DFT results

Mn4SiO4(TeO3)Br2 (P21/m) by r²SCAN+U+rVV10 -> formation energy -1.97 eV per atom
Hf2PbB (P63/mmc) by r2SCAN -> formation energy -0.57 eV per atom